DFT results

At the PBEsol+DMFT at 600 K, paramagnetic level, LaPd3O4 in Pm-3n (double counting: following, kelvin: 600) shows a paramagnetic DMFT band gap of 0.0 eV, an effective mass enhancement from dynamical mean-field theory of 1.4, a γ per formula unit (DMFT) of 15.8 mJ/(mol K²), a largest screened local moment along one axis from paramagnetic DMFT of 0.2 μB and a maximum instantaneous local moment along a single axis (DMFT) of 0.94 μB.

According to PBEsol+DMFT at 600 K with a fixed double counting, paramagnetic, FeScGe in P6̄2m (double counting: fixed, kelvin: 600) has a paramagnetic DMFT band gap of 0.0 eV, an effective mass enhancement from dynamical mean-field theory of 2.6, a γ per formula unit (DMFT) of 31.9 mJ/(mol K²), a largest screened local moment along one axis from paramagnetic DMFT of 1.4 μB and a maximum instantaneous local moment along a single axis (DMFT) of 2.17 μB.